Task: estimate the PBE+D3(BJ) result for Mo2SeTe3 (space group Pm).
Answer: atomic volume 23.2 Å³/atom

Q: What does DFT-PBEsol give for tetragonal CrCuTe₂ (space group P4̄m2) (+1% [100] uniaxial strain)?
A: The atomic volume is 26.1 Å³/atom.

Q: What does Stillinger-Weber (force field) give for trigonal ordered Cd₀.₈₇₅Hg₀.₁₂₅Se (space group P3m1)?
A: The atomic volume is 27.7 Å³/atom.

Q: What does DFT-PBE give for cubic ZnTlY₃P₄ (space group P4̄3m)?
A: The atomic volume is 30.2 Å³/atom.

Task: estimate the DFT-PBE result for Ag2CuSn (space group Pmm2) (at 20 GPa).
Answer: atomic volume 15.4 Å³/atom

Task: estimate the SevenNet-l3i5 (machine-learned potential) result for cubic PdFeV₆ (space group Pm3̄).
Answer: atomic volume 13.2 Å³/atom

Q: What does r2SCAN+D3(BJ) give for rhombohedral ordered AlTe₀.₅Se₀.₅ (space group R3m)?
A: The atomic volume is 28.0 Å³/atom.

Q: What does DFT-PBEsol give for monoclinic ZrHfSc₄Ba₂O₁₂ (space group Pm) (under 16 GPa)?
A: The atomic volume is 11.6 Å³/atom.